Within DFT (LDA), the (1 1 0) surface plane of H1 Li1 Te1 (Pmc2$_{1}$, no. 26) (11.2-Å-thick slab) is found to have an ionization potential of 5.05 eV.
Within DFT-PBEsol, the $\mathrm{Mg_{Ga}}^{0}$ defect (site 2 of 2) in Ga2 Mg3 N8 Si3 (P-4, no. 81) (32-site supercell) is found to have a net spin moment of the cell of 0.965 μB and a largest spin moment on one atom of 0.091 μB.
Within DFT-r2SCAN, the $\mathrm{Na_{i}}^{0}$ defect in Na6 O1 Te2 (P-3m1, no. 164) (27-site supercell) is found to have a largest shift of a host atom of 0.344 Å.
Ca6 S5 (C2/m, no. 12) was studied in DFT-HSE06, where its calculated band gap equals 0.93 eV.